Simulation summary

According to r2SCAN, ZrNi4P2 in P42/mnm has an avg. Bader charge (Zr) of 1.75 e, an avg. Bader charge (Ni) of -0.02 e and an avg. Bader charge (P) of -0.83 e.

According to r2SCAN+rVV10, BaLaAuSe2S in Cmcm, orthorhombic has an avg. Bader charge (Ba) of 1.47 e, an avg. Bader charge (La) of 1.84 e, an avg. Bader charge (Au) of -0.16 e, an avg. Bader charge (Se) of -1.05 e and an avg. Bader charge (S) of -1.04 e.

At the r2SCAN+rVV10 level, Cu2Ga2Te3Se in C2, monoclinic shows an avg. Bader charge (Cu) of 0.26 e, an avg. Bader charge (Ga) of 0.77 e, an avg. Bader charge (Te) of -0.44 e and an avg. Bader charge (Se) of -0.73 e.

According to r2SCAN, ThHf2N4 in Cmcm has an avg. Bader charge (Th) of 2.42 e, an avg. Bader charge (Hf) of 2.39 e and an avg. Bader charge (N) of -1.80 e.

At the r2SCAN level, RbKLi2S2 in P4mm shows an avg. Bader charge (Rb) of 0.76 e, an avg. Bader charge (K) of 0.79 e, an avg. Bader charge (Li) of 0.88 e and an avg. Bader charge (S) of -1.65 e.

At the r2SCAN+rVV10 level, C16H13BrO2 in Cc shows an avg. Bader charge (C) of 0.10 e, an avg. Bader charge (H) of 0.06 e, an avg. Bader charge (O) of -1.16 e and an avg. Bader charge (Br) of -0.07 e.

According to r2SCAN, the Sc-Pd-Tl compound ScPd6Tl in P4/mmm, tetragonal has an avg. Bader charge (Sc) of 1.67 e, an avg. Bader charge (Pd) of -0.35 e and an avg. Bader charge (Tl) of 0.45 e.

At the r2SCAN level, lanthanum iridium germanide (La3Ir2Ge3) in Cmcm, orthorhombic shows an avg. Bader charge (La) of 1.46 e, an avg. Bader charge (Ir) of -1.41 e and an avg. Bader charge (Ge) of -0.52 e.